Simulation summary

crystal  symmetry  case  method  structural energy difference relative to the I-43d form [meV per atom]
gamma-Ge3N4  Fd-3m  -  PET-OMAD-S (machine-learned potential)  1.12
beta-Si3N4  -  started as P63/m  GFN1-xTB (tight binding)  -105.7